Simulation summary

compound, case, theory, result
aqueous-phase [RuO2F3(H2O)]−, "distorted octahedral, triplet", B3LYP-D4/C-PCM with no outer waters, shortest bond length from Ru to F 1.953 Å; longest bond length from Ru to F 1.958 Å; shortest bond length from Ru to oxo 1.701 Å; longest bond length from Ru to oxo 1.712 Å; bond length from Ru to water 2.304 Å
aqueous [RuF5(OH)]³⁻, "octahedral, doublet", B3LYP-D4/C-PCM with no outer waters, shortest bond length from Ru to F 2.023 Å; longest bond length from Ru to F 2.086 Å; bond length from Ru to hydroxide 1.991 Å
[RuF3(OH)2(H2O)]2− in water, "octahedral, doublet", B3LYP-D4/C-PCM with no outer waters, shortest bond length from Ru to F 2.049 Å; longest bond length from Ru to F 2.060 Å; bond length from Ru to hydroxide 1.994 Å; bond length from Ru to water 2.161 Å
aqueous-phase [RuOF4(OH)]−, "octahedral, singlet", B3LYP-D4/C-PCM with no outer waters, shortest bond length from Ru to F 1.920 Å; longest bond length from Ru to F 1.985 Å; bond length from Ru to oxo 1.630 Å; bond length from Ru to hydroxide 1.868 Å